{"formula": "gallium nitride", "case": "cobalt dopant on a gallium site (CoGa), charge 0, spin 2, about Cs symmetry, nucleus: Ga with 4 N at 1.94 to 1.96 Å, 3.18 Å from the atom with the most spin, mean of 2 alike", "xc": "PBEsol on HSE06 geometries", "remark": "not a gapped ground state in this method; the isotropic part lacks core polarization", "gallium-69 contact hyperfine constant [MHz]": 2.63, "⁶⁹Ga anisotropic hyperfine parameter b (A∥ = a + 2b) [MHz]": 1.37}